At the r2SCAN on r2SCAN+rVV10 geometries level, intact adsorbed HfBr4 on bare TiN(100) (coverage 0.86 per nm²) shows a work function with the adsorbate of 3.74 eV.
At the r2SCAN on r2SCAN+rVV10 geometries level, reacted W(CO)6 (split into C5O5W (on Mo and O) and CO (on Mo)) on 0.5 ML O(3-fold hollow)/Mo(110)-(2×1) (coverage 0.89 per nm²) (remark: other products may be lower) shows a work function with the adsorbate of 5.19 eV.
According to r2SCAN on r2SCAN+rVV10 geometries, the adsorbed product of the step HfCl4 → HfCl3* + Cl* on clean (0001) surface of ruthenium (coverage 0.99 per nm²) (remark: the product may have lower forms) has a work function with the adsorbate of 4.98 eV.
At the r2SCAN on r2SCAN+rVV10 geometries level, reacted SiH4 (split into SiH2 (on Cu) and 2 × H (on Cu)) on bare Cu(100) (coverage 0.99 per nm²) (remark: other products may be lower) shows a work function with the adsorbate of 4.59 eV.
At the r2SCAN on r2SCAN+rVV10 geometries level, intact adsorbed benzene on clean (111) surface of iridium (coverage 0.98 per nm²) shows a work function with the adsorbate of 4.37 eV.
At the r2SCAN on r2SCAN+rVV10 geometries level, reacted B2H6 (split into BH3 (on W), BH2 (on W) and H (on W)) on bare W(110) (coverage 0.88 per nm²) (remark: other products may be lower) shows a work function with the adsorbate of 4.87 eV.
At the r2SCAN on r2SCAN+rVV10 geometries level, the adsorbed product of the step Mo(CO)6 → Mo(CO)5* + CO* on clean (111) surface of aluminum (coverage 0.91 per nm²) (remark: the product may have lower forms) shows a work function with the adsorbate of 4.59 eV.
According to r2SCAN on r2SCAN+rVV10 geometries, reacted SiF4 (split into F3Si (on Co) and F (on Si)) on uncovered (111) face of CoSi2 with a terminal silicon–cobalt–silicon trilayer (coverage 0.91 per nm²) (remark: other products may be lower) has a work function with the adsorbate of 6.03 eV.